DFT results

## a regular Ge-Ge bond with added H near the interface of GeO2 on Ge(001), 1.1 Å into the Ge from interface 1
HSE06 hybrid DFT results
remark: one site in one model; the passivant doesn't stay bonded at the defect; the defect moves or rebonds away from this site; includes a wider rearrangement of the stack; not checked against measurements
binding energy EB (reference: H interstitial 6.3 Å into the Ge, EF = (EC + EV)/2 in Ge, positive means bound): 1.58 eV
E_bind w.r.t. interstitial H lying 6.3 Å into the Ge (εF = E_CBM of Ge, positive if exothermic): 1.58 eV